Calculations on Ca<sub>3</sub>SnV<sub>4</sub>(PO<sub>4</sub>)<sub>8</sub> (space group Cm, No. 8) with r2SCAN+U yield a bulk modulus K of 73 GPa.

With RPBE, we obtain for a (1 1 2)-oriented surface of Pd<sub>5</sub>HgSb (space group P4/mmm, No. 123) an energy of oxygen adsorption with the revised Perdew–Burke–Ernzerhof (RPBE) functional of 1.77 eV, a RPBE E<sub>ad</sub>(CO) of -1.50 eV and a ΔE(*O) − ΔE(*CO) (GGA-RPBE) of 3.267 eV.

With PBE0, we obtain for Ca<sub>7</sub>Mg<sub>4</sub>NiO<sub>12</sub> (space group P3m1, No. 156) a density of 3.67 g/cc and a decomposition energy ΔE<sub>d</sub> (compound minus competing phases) of 99 meV/atom.

Calculations on a (3 1 -1)-oriented surface of Bi<sub>2</sub>O<sub>2</sub>(SO<sub>4</sub>) (space group C2/c, No. 15) with r2SCAN meta-GGA yield a specific surface energy of 0.47 J/m².

With r2SCAN meta-GGA, we obtain for a (11-20)-oriented surface of Fe<sub>5</sub>Co<sub>2</sub> (space group R-3m, No. 166) an oxygen adsorption energy calculated with the r²SCAN functional of -1.039 eV.

Calculations on Ba3VAs3O (space group Pnma) with r2SCAN+rVV10 yield a magnetic moment per atom of 0.00 μB/atom.

Calculations on a (1 1 1)-oriented surface of CaFe2O4-type CaCo<sub>2</sub>O<sub>4</sub> (no spin) with r2SCAN meta-GGA yield a specific surface energy of 2.12 J/m².

With r2SCAN+rVV10, we obtain for Y<sub>4</sub>InN<sub>3</sub> (space group P6<sub>3</sub>/mmc, No. 194) a shear modulus of elasticity of 82 GPa and a tensile modulus of 200 GPa.

With r2SCAN+rVV10, we obtain for RbKZnI<sub>4</sub> (space group P2<sub>1</sub>/m, No. 11) a V/N of 41.3 A^3/atom.

With r2SCAN+rVV10, we obtain for a (3 1 0)-oriented surface of Zr<sub>3</sub>As (space group P4<sub>2</sub>/n, No. 86) a WF of 3.35 eV.

With r2SCAN+rVV10, we obtain for MoTe6O6F30 (space group P-1) a lattice energy of 216.7 kJ mol⁻¹ and a non-dispersion-corrected lattice energy of 49.1 kJ mol⁻¹.

With r2SCAN meta-GGA, we obtain for a (1 1 1)-oriented surface of Cu3Au-type PtCu<sub>3</sub> a hydrogen adsorption energy calculated with the r²SCAN functional of -0.48 eV, a ΔE<sub>ads</sub>(CO) at the r²SCAN level of -1.776 eV and a difference in adsorption energy (H minus CO) at the r2SCAN level of 1.29 eV.

Calculations on Sr<sub>3</sub>Ge<sub>2</sub>O<sub>7</sub> (space group P2<sub>1</sub>/m, No. 11) with r2SCAN+rVV10 yield a ΔH<sub>f</sub> of -2.58 eV per atom.

Calculations on SmAuPb (space group P6<sub>3</sub>/mmc, No. 194) with r2SCAN meta-GGA (remark: 4f levels left out) yield a calculated band gap of 0.00 eV.

With r2SCAN meta-GGA, we obtain for Mg2IrSn (space group P63/mmc) a bulk modulus K of 103 GPa.

Calculations on a (1 0 0)-oriented surface of Pd<sub>5</sub>Al<sub>3</sub> (space group I4/mmm, No. 139) with r2SCAN meta-GGA yield a WF of 4.66 eV.

With r2SCAN meta-GGA, we obtain for CaCu<sub>2</sub>O<sub>3</sub> (space group Pmmn, No. 59) a V/N of 12.2 A^3/atom.

Calculations on V8Co (space group C2/m) with r2SCAN meta-GGA yield a ΔH<sub>f</sub> of -0.06 eV per atom.

With the study of a defect (r2SCAN, against HSE06's band edges), we obtain for interstitial O (O<sub>i</sub>) in Cu<sub>2</sub>CdSiSe<sub>4</sub> (space group Pmn2<sub>1</sub>, No. 31) a defect formation energy (DFE) with E<sub>F</sub> at the center of the band gap, under defect-favoring growth conditions of 3.26 eV and a formation energy of the interstitial with the Fermi level at midgap, referenced to the pure element of -1.04 eV.

With r2SCAN meta-GGA, we obtain for GdCoGa<sub>2</sub> (space group Cmcm, No. 63) a shear modulus of elasticity of 41 GPa and a tensile modulus of 107 GPa.

Calculations on a (1 0 0)-oriented surface of Sn<sub>4</sub>TeS<sub>3</sub> (space group Pm, No. 6) with r2SCAN+rVV10 yield a specific surface energy of 0.32 J/m².

With r2SCAN meta-GGA, we obtain for NiGe<sub>2</sub> (space group Cmce, No. 64) a ρλ of 12.9 10⁻¹⁶ Ω m², a best-axis ρλ product of 10.5 10⁻¹⁶ Ω m², a ρ × λ (worst-case axis) of 22.2 10⁻¹⁶ Ω m² and a signed spin polarisation of the current (majority +, minority −) of 0.00 %.

Calculations on ThPdGa<sub>5</sub> (space group P4/mmm, No. 123) with r2SCAN meta-GGA yield a density of 8.35 g/cc, a decomposition energy ΔE<sub>d</sub> (compound minus competing phases) of 50 meV/atom, a cohesive energy per atom of 3.96 eV per atom and a DOS at the Fermi level of 0.38 per eV per atom.

Calculations on Mg2MnWO6 (space group P-1) with r2SCAN meta-GGA yield a ΔH<sub>f</sub> of -2.54 eV per atom.